Simulation summary

Lu1 P1 Se1 Zr1 (space group R3m, rhombohedral); DFT (LDA); E_form -1.59 eV atom⁻¹
Mg2 Pt2 Y1 (space group I4/mmm, tetragonal); DFT-r2SCAN; average volume per atom 19.8 Å³/atom
LiTaIrAl (space group F-43m), at 12 GPa; PBEsol+D3(BJ)-ATM (remark: doubtful); mean high-frequency relative permittivity 20.92; polarization-averaged long-wavelength refractive index 4.574
Bi2 O7 Sr2 (space group Imma, orthorhombic), under uniaxial strain of -1.6% in the [001] direction; DFT-HSE06; computed direct gap Eg,dir 1.989 eV; elastic strain energy 2.078 meV per atom; σ (uniaxial, tension positive) -2.779 GPa